formula & system & theory & remark & result \\
\hline
amorphous oxide of In and Ga in the atomic ratio 1:2 & In atom (bonded to 5 O at 2.02 to 2.22 Å), quenched, defect-free, sample ID 3 & LAK on r2SCAN geometries & such values missed their lab check, which had only other elements; a learned potential made the glass & ¹¹⁵In NQCC (C_Q) 337 MHz \\
amorphous oxide with a metal composition of In:Ga:Zn = 5:1:6 & In atom (bonded to 5 O; 3.44 Å from the defect) at an O vacancy with one H 2.1 Å away (charge -1; as H on metal; the missing O was bonded to 2 In and 2 Zn; the metals nearest to the vacant site are In at 1.4 Å, Zn at 2.2 Å, Zn at 2.6 Å, Zn at 2.7 Å and In at 2.7 Å) & LAK on r2SCAN geometries & such values missed their lab check, which had only other elements; a learned potential made the glass; the structure isn't a minimum in HSE06; it may ionize in a larger cell; metals trap two of the electrons, and in HSE06 such forms are almost never as stable as charge +1 & ¹¹⁵In NQCC (C_Q) 125 MHz \\
amorphous oxide with a metal composition of In:Ga:Zn = 10:1:1 & In atom (bonded to 4 O; to 5 O without the defect; 2.18 Å from the defect) at an O vacancy (charge 0; the missing O was bonded to 3 In and 1 Ga; nearest metals Ga at 1.5 Å, In at 2.2 Å, In at 2.2 Å, In at 2.8 Å and In at 3.6 Å) & HSE06 on r2SCAN geometries & such values missed their lab check, which had only other elements; a learned potential made the glass; the structure isn't a minimum in HSE06; includes a lasting rearrangement of the glass & ¹¹⁵In NQCC (C_Q) 217 MHz \\
amorphous InGaZnO4 & In atom (bonded to 6 O; 3.76 Å from the defect) at an O vacancy holding one H (charge -1; as H on metal; the missing O was bonded to 2 In and 2 Zn; nearest metals Zn at 1.8 Å, Zn at 2.0 Å, In at 2.1 Å, In at 2.6 Å and Zn at 3.8 Å) & LAK on r2SCAN geometries & such values missed their lab check, which had only other elements; a learned potential made the glass; it may ionize in a larger cell; metals trap two of the electrons, and in HSE06 such forms are almost never as stable as charge +1 & ¹¹⁵In NQCC (C_Q) 165 MHz \\
amorphous oxide of In and Zn in the atomic ratio 5:1 & In atom (bonded to 6 O; 3.20 Å from the defect) at an O vacancy (charge +2; the missing O was bonded to 3 In; nearest metals In at 2.3 Å, In at 2.4 Å, In at 2.4 Å, In at 3.2 Å and In at 3.5 Å) & HSE06 on r2SCAN geometries & such values missed their lab check, which had only other elements; a learned potential made the glass & ¹¹⁵In NQCC (C_Q) -116 MHz \\
amorphous oxide of In and Ga in the atomic ratio 2:1 & In atom (bonded to 5 O and 1 H; to 6 O without the defect; 2.08 Å from the defect) at an O vacancy holding two H (charge +2; as one H on metal and a hydroxyl; the missing O was bonded to 2 In and 1 Ga; nearest metals Ga at 1.9 Å, In at 2.2 Å, In at 2.2 Å, In at 3.4 Å and In at 3.7 Å) & r²SCAN & such values missed their lab check, which had only other elements; a learned potential made the glass & ¹¹⁵In NQCC (C_Q) -203 MHz; electric-field-gradient (EFG) asymmetry η 0.22 \\
amorphous In-Ga-Zn oxide (In:Ga:Zn = 2:3:1) & In atom (bonded to 5 O; 2.57 Å from the defect) at interstitial H (charge -1; as H on metal; nearest metals In at 1.8 Å, Zn at 1.9 Å, Ga at 2.3 Å, In at 2.6 Å and In at 3.5 Å) & LAK on r2SCAN geometries & such values missed their lab check, which had only other elements; a learned potential made the glass; usually not the lowest form at this charge; includes a lasting rearrangement of the glass & ¹¹⁵In NQCC (C_Q) 166 MHz \\
amorphous oxide with a metal composition of In:Ga:Zn = 3:2:1 & In atom (neighbours O at 2.13, 2.14, 2.19 and 2.23 Å; H at 1.83 Å; nearest metal Ga at 2.96 Å; 1.83 Å from the defect) at an O vacancy holding one H (charge -1; as H on metal; the missing O was bonded to 2 In and 1 Ga; nearest metals Ga at 1.7 Å, In at 1.8 Å, In at 2.2 Å, Ga at 3.1 Å and Ga at 3.4 Å) & HSE06 on r2SCAN geometries & such values missed their lab check, which had only other elements; a learned potential made the glass; it may ionize in a larger cell; metals trap two of the electrons, and in HSE06 such forms are almost never as stable as charge +1 & ¹¹⁵In NQCC (C_Q) -177 MHz; electric-field-gradient (EFG) asymmetry η 0.86 \\
amorphous oxide with a metal composition of In:Ga:Zn = 2:1:3 & In atom (bonded to 5 O; 3.78 Å from the defect) at an O vacancy (charge +2; the missing O was bonded to 1 Ga and 3 Zn; nearest metals Zn at 2.2 Å, Ga at 2.2 Å, Zn at 2.2 Å, Zn at 2.6 Å and Ga at 3.2 Å) & LAK on r2SCAN geometries & such values missed their lab check, which had only other elements; a learned potential made the glass; includes a lasting rearrangement of the glass & ¹¹⁵In NQCC (C_Q) -153 MHz \\
amorphous In-Zn oxide (In:Zn = 2:1) & In atom (bonded to 5 O; to 6 O without the defect; 2.41 Å from the defect) at an O vacancy holding one H (charge +1; as H on metal; the missing O was bonded to 3 In and 1 Zn; nearest metals In at 2.3 Å, In at 2.4 Å, In at 2.4 Å, Zn at 2.7 Å and In at 2.9 Å) & LAK on r2SCAN geometries & such values missed their lab check, which had only other elements; a learned potential made the glass; the structure isn't a minimum in HSE06; includes a lasting rearrangement of the glass & ¹¹⁵In NQCC (C_Q) -175 MHz \\
amorphous In-Ga oxide (In:Ga = 3:1) & In atom (bonded to 5 O at 2.09 to 2.23 Å), defect-free, quenched sample 5 & r2SCAN with semicore states & such values missed their lab check, which had only other elements; a learned potential made the glass & ¹¹⁵In NQCC (C_Q) 136 MHz \\
amorphous In-Ga oxide (In:Ga = 1:1) & In atom (bonded to 5 O; 2.55 Å from the defect) at interstitial H (charge +1; as a hydroxyl; nearest metals Ga at 2.4 Å, Ga at 2.5 Å, In at 2.6 Å, In at 2.6 Å and In at 2.7 Å) & HSE06 on r2SCAN geometries & such values missed their lab check, which had only other elements; a learned potential made the glass & ¹¹⁵In NQCC (C_Q) 328 MHz \\
amorphous oxide of In and Ga in the atomic ratio 1:5 & In atom (bonded to 6 O at 2.11 to 2.32 Å), quenched, defect-free, sample ID 4 & r2SCAN with semicore states & such values missed their lab check, which had only other elements; a learned potential made the glass & ¹¹⁵In NQCC (C_Q) -236 MHz \\
amorphous In-Ga-Zn oxide (In:Ga:Zn = 4:1:1) & In atom (bonded to 6 O; 2.71 Å from the defect) at an O vacancy holding two H (charge +2; as one H on metal and a hydroxyl; the missing O was bonded to 3 In and 1 Zn; nearest metals In at 2.1 Å, In at 2.3 Å, Zn at 2.3 Å, In at 2.6 Å and Ga at 3.3 Å) & HSE06 on r2SCAN geometries & such values missed their lab check, which had only other elements; a learned potential made the glass & ¹¹⁵In NQCC (C_Q) -154 MHz \\
amorphous oxide with a metal composition of In:Ga:Zn = 2:1:1 & In atom (bonded to 7 O; to 6 O without the defect; 2.98 Å from the defect) at an O vacancy with one H 2.1 Å away (charge -1; as H on metal; the missing O was bonded to 2 Ga and 1 Zn; the metals nearest to the vacant site are Ga at 1.6 Å, Zn at 1.9 Å, Ga at 1.9 Å, Ga at 2.7 Å and Zn at 3.4 Å) & HSE06 on r2SCAN geometries & such values missed their lab check, which had only other elements; a learned potential made the glass; it may ionize in a larger cell; metals trap two of the electrons, and in HSE06 such forms are almost never as stable as charge +1 & ¹¹⁵In NQCC (C_Q) -198 MHz \\
amorphous oxide with a metal composition of In:Ga:Zn = 3:1:1 & In atom (bonded to 4 O and 1 H; to 5 O without the defect; 1.77 Å from the defect) at an O vacancy holding one H (charge -1; as H on metal; the missing O was bonded to 2 In and 2 Zn; nearest metals Zn at 1.7 Å, In at 1.9 Å, Zn at 2.2 Å, In at 2.4 Å and Zn at 3.3 Å) & r²SCAN & such values missed their lab check, which had only other elements; a learned potential made the glass; it may ionize in a larger cell; metals trap two of the electrons, and in HSE06 such forms are almost never as stable as charge +1 & ¹¹⁵In NQCC (C_Q) 218 MHz; electric-field-gradient (EFG) asymmetry η 0.61 \\
In$_2$O$_3$ in the amorphous state & In atom (bonded to 5 O at 2.07 to 2.38 Å), quenched, defect-free, sample ID 5 & r2SCAN with semicore states & such values missed their lab check, which had only other elements; a learned potential made the glass & ¹¹⁵In NQCC (C_Q) 314 MHz \\
amorphous In-Ga-Zn oxide (In:Ga:Zn = 5:1:3) & In atom (bonded to 5 O; 3.86 Å from the defect) at an O vacancy (charge +2; the missing O was bonded to 2 In and 1 Ga; nearest metals In at 1.4 Å, In at 2.5 Å, Zn at 2.9 Å, Ga at 3.0 Å and Zn at 3.3 Å) & r²SCAN & such values missed their lab check, which had only other elements; a learned potential made the glass; includes a lasting rearrangement of the glass & ¹¹⁵In NQCC (C_Q) 250 MHz; electric-field-gradient (EFG) asymmetry η 0.74 \\
amorphous oxide of In and Zn in the atomic ratio 1:3 & In atom (bonded to 6 O; to 5 O without the defect; 2.43 Å from the defect) at an O vacancy (charge +2; the missing O was bonded to 2 In and 1 Zn; nearest metals In at 2.4 Å, In at 2.4 Å, Zn at 2.7 Å, Zn at 3.0 Å and Zn at 3.4 Å) & HSE06 on r2SCAN geometries & such values missed their lab check, which had only other elements; a learned potential made the glass & ¹¹⁵In NQCC (C_Q) 228 MHz \\
amorphous oxide with a metal composition of In:Ga:Zn = 2:1:2 & In atom (bonded to 5 O at 2.14 to 2.25 Å), quenched, defect-free, sample ID 7 & LAK on r2SCAN geometries & such values missed their lab check, which had only other elements; a learned potential made the glass & ¹¹⁵In NQCC (C_Q) 250 MHz \\
amorphous oxide with a metal composition of In:Ga:Zn = 1:2:1 & In atom (bonded to 6 O; 2.66 Å from the defect) at an O vacancy with two H 2.2 and 4.7 Å away (charge +2; as one H on metal and a hydroxyl; the missing O was bonded to 2 In, 1 Ga and 1 Zn; the metals nearest to the vacant site are Zn at 2.0 Å, Ga at 2.1 Å, In at 2.5 Å, In at 2.9 Å and Ga at 3.2 Å) & r²SCAN & such values missed their lab check, which had only other elements; a learned potential made the glass & ¹¹⁵In NQCC (C_Q) 164 MHz; electric-field-gradient (EFG) asymmetry η 0.36 \\
amorphous oxide of In and Zn in the atomic ratio 1:1 & In atom (bonded to 6 O at 2.09 to 2.27 Å), quenched, defect-free, sample ID 7 & r2SCAN with semicore states & such values missed their lab check, which had only other elements; a learned potential made the glass & ¹¹⁵In NQCC (C_Q) 171 MHz \\
amorphous oxide of In and Zn in the atomic ratio 1:2 & In atom (bonded to 6 O; 3.78 Å from the defect) at interstitial H (charge -1; as H on metal; nearest metals Zn at 1.9 Å, In at 1.9 Å, Zn at 1.9 Å, Zn at 3.2 Å and Zn at 3.2 Å) & HSE06 on r2SCAN geometries & such values missed their lab check, which had only other elements; a learned potential made the glass; usually not the lowest form at this charge; includes a lasting rearrangement of the glass & ¹¹⁵In NQCC (C_Q) -166 MHz \\